Simulation summary

Fe₄NiPt₅ (P4/mmm, No. 123) by r²SCAN → E_f -0.30 eV per atom
Ca2RhGa7 (P-4m2) by r²SCAN → E_f -0.49 eV per atom
C₁₀H₁₄CrN₂NaO₈ (C2/c, No. 15) by r2SCAN+rVV10 → E_f -0.69 eV per atom
YPdPt₂Ge₂ (P-3m1, No. 164) by r²SCAN → E_f -0.86 eV per atom
La₅Pd₂Ge (I4/mcm, No. 140) by r²SCAN → E_f -0.68 eV per atom
Y₂CoRhB₂N₂ (P-4m2, No. 115) by r²SCAN → E_f -1.22 eV per atom
YSn₂Te₄ (Cmcm, No. 63) by r2SCAN+rVV10 → E_f -0.68 eV per atom
In2SnBi (Pmmn) by r2SCAN+rVV10 → E_f 0.01 eV per atom
Ta₂GaN (P6₃/mmc, No. 194) by r²SCAN → E_f -0.71 eV per atom
CrMnB4 (P6/mmm) by r²SCAN → E_f -0.35 eV per atom
YScZn₂ (Fm-3m, No. 225) by r²SCAN → E_f -0.38 eV per atom
alpha-hafnium diantimonide by r²SCAN → E_f -0.47 eV per atom